Computed values

[LAK on r²SCAN geometries] InGaZnO₄ with an amorphous structure, O atom (bonded to 2 In, 1 Ga and 1 Zn; 3.01 Å from the defect) at interstitial H (charge +1; as a hydroxyl; nearest metals Ga at 2.6 Å, In at 2.6 Å, Zn at 2.6 Å, Zn at 2.9 Å and Ga at 3.2 Å) (remark: such values missed their lab check; a learned potential made the glass; includes a lasting rearrangement of the glass; the sign means little, as η is near 1): ¹⁷O quadrupole coupling C_Q (eQV_zz/h) = -3.71 MHz